Computed values

We ran DFT (r2SCAN) on an O atom (bonded to 2 In and 1 Ga at 1.87 to 2.17 Å) in amorphous In-Ga oxide (In:Ga = 3:1) (defect-free, quenched sample 3) (remark: such values missed their lab check; a learned potential made the glass) and found that its ¹⁷O quadrupolar coupling constant C_Q is 5.56 MHz and its η (EFG) is 0.31.
When the H–O complex (Hᵢ–Oᵢ) in Si (charge 0, spin 1/2, about Cs symmetry, nucleus: Si with 4 Si at 2.35 to 2.36 Å, 3.51 Å from the atom with the most spin, mean of 2 alike) is calculated with hybrid DFT (HSE06) (remark: this charge is never the stable one; probably depends on the cell's size; the isotropic part lacks core polarization), the weakest principal silicon-29 hyperfine coupling is -22.4 MHz, the ²⁹Si A-tensor principal component of second-largest magnitude is -24.6 MHz and the ²⁹Si A-tensor eigenvalue of greatest magnitude is -26.6 MHz.
When S interstitial migration in cubic RuSi [Pm-3m] is calculated with PBEsol on rescaled r2SCAN geometries (remark: not checked against measurements; the small cell strains the interstitial, raising its energy; the small cell strains the saddle, raising its energy), the Em (3D diffusion, without ZPE) is 1.02 eV and the 3D diffusion barrier with r2SCAN zero-point correction is 1.02 eV.
When a Zn atom (bonded to 4 O at 1.95 to 2.00 Å) in low-density non-crystalline InGaZnO₄ (mass density 5.24 g/cm³) (pristine, quenched model 2) is calculated with LAK on r2SCAN geometries (remark: such values missed their lab check; a learned potential made the glass), the electric quadrupole interaction constant C_Q(⁶⁷Zn) is -8.9 MHz.
When gaseous AsH2 (name: arsenic dihydride) is calculated with ωB97M-V without VV10//ωB97X-D3(BJ), the permanent dipole moment is 0.13 D.
When an isolated slab with 6 metal-atom layers built from bulk ferroelectric Pca21 HfO₂ in the (100) orientation (polar axis [001], bare (1×2) slab, 2 Y on Hf sites and 1 oxygen vacancy per 51 Å², dopants in the 2nd cation layer) is calculated with one-shot HSE06 on r2SCAN+rVV10 orbitals and geometries (remark: the same calculation in r2SCAN+rVV10 missed its lab check; the doped film is only metastable with the dopants in the middle), the yttrium segregation energy with respect to the slab center (negative values favor segregation) is -0.165 eV per Y.
We ran DFT-PBEsol on the solute Ru on the (100) surface of Cu [Fm-3m] (unreconstructed, with the step along [011], on the vicinal (9 -1 1) surface with terraces 11.4 Å wide, one Ru per 7.6 Å of step, with Ru in place of a top-layer Cu atom at the step's foot) (remark: converged only to about 0.04 eV) and found that its change in work function (Φ − Φ_clean) is 0.11 eV.
We ran r2SCAN+rVV10 on a 6-atom Au cluster on θ-TaN(0001), with a full layer of NH in the places of the next N (lowest form found, unreacted with the surface) (remark: this method missed its lab check; a larger cell may hold a lower, longer shape; the program warned about an electronic state; the slab's magnetism may be an artefact; an idealized termination) and found that its binding energy per atom relative to isolated adatoms (positive = bound) is 1.16 eV, its detachment energy of one atom to an isolated adatom is 1.77 eV, its formation energy per atom relative to the bulk metal is 1.34 eV, its binding energy per atom relative to free atoms (positive = bound) is 2.48 eV, its energy cost of dividing into two surface-bound clusters with 4 and 2 atoms is 1.85 eV and its energy cost of dividing into two surface-bound clusters with 3 and 3 atoms is 1.78 eV.
When an isolated neutral Rb–Os atom pair (lowest-energy state found, zero impact parameter, as a function of c.m. collision energy) is calculated with scalar-relativistic MP2 (remark: not checked against measurements; lacks spin-orbit coupling, which matters here), the turning-point distance for a collision energy of 10 eV is 1.674 angstrom, the turning-point distance for a collision energy of 30 eV is 1.449 angstrom and the turning-point distance for a collision energy of 100 eV is 1.180 angstrom.
We ran transition-state theory on optB88-vdW//r2SCAN+rVV10 on the reaction O-H* + Mo(NMe2)4 → O-Mo(NMe2)3* + HNMe2 (Mo(NMe2)4 = tetrakis(dimethylamido)molybdenum) at a full inhibitor layer of acetic acid (bound by AcOH + OH* → C2H3O2* + H2O; 3.4 per nm²) on amorphous SiO₂ film surface with an areal OH density of 4.1/nm² (at a gas pressure of 10 Pa, in a 1.45 nm² simulation cell) (remark: not checked against measurements; from a constrained structure, not a true saddle; one patch of a glass that a learned potential made; the slab has a lower form; with estimated vibrations) and found that its log10 of the net rate per site in s⁻¹ at 150 °C, ignoring competing reactions is -6.1, its log10 of the net rate per site in s⁻¹ at 250 °C, ignoring competing reactions is -5.9 and its log10 of the net rate per site in s⁻¹ at 350 °C, ignoring competing reactions is -5.7.
We ran r2SCAN-D4//ωB97X-D3(BJ) on the gas-phase dissociative ionization e⁻ + VO(OMe)3 → V(OMe)3⁺ + O + 2 e⁻ (remark: not checked against measurements) and found that its reaction threshold energy from thermochemistry at 0 K is 13.00 eV.
When bis(cyclopentadienyl)cobalt adsorbed on a full inhibitor layer of (dimethylamino)trimethylsilane (bound by SiMe3(NMe2) → SiC5H14N* + ½ H2; 2.0 per nm²), less one molecule per cell, on clean (0001) facet of Co (at a gas pressure of 10 Pa, in a 1.47 nm² simulation cell) is calculated with transition-state theory on r2SCAN+rVV10 (remark: not checked against measurements; with estimated vibrations), the log10 of the equilibrium site occupancy (fraction of sites) by the intact molecule at 250 °C, neglecting reactions is -2.4.